Compound; Symmetry; Case; Method; Remark; Defect formation energy E^f for a mid-gap Fermi level [eV]
ScPSe3S; P-1, no. 2; Zr replacing Sc (Zr_Sc), in the growth that favours it most; r2SCAN+rVV10 with HSE06 band edges; further charges may be stable; 0.55
TbTaO4; C2/c; F on O's site, site 8f at 0.16 0.29 0.66, in the growth that favours it most; r2SCAN with HSE06 band edges; -; -0.59